Computed values

monoclinic Cs₄Rb₂ZnCoO₅ (space group Cm, #8) by HSE06 -> sizes of the largest moments within atomic spheres (Co) 2.41 μB, sizes of the largest moments within atomic spheres (O) 0.16 μB
cubic YMg₂Au (space group F-43m, #216) by r2SCAN -> reflectance (450 nm) 46 %, reflectance (550 nm) 35 %, reflectance (633 nm) 47 %, reflectance (650 nm) 51 %
Au3Sn2Sb (space group C2/c) by r2SCAN -> colour CIELAB (L*) 83, colour CIELAB (a*) 1, colour CIELAB (b*) 8, colour CIELAB (C*) 8
monoclinic ErNi₂B₂ (space group C2/c, #15) by r2SCAN -> nearest neighbours (B–B) 1.75 Å, nearest neighbours (Ni–B) 2.00 Å, nearest neighbours (Er–B) 2.67 Å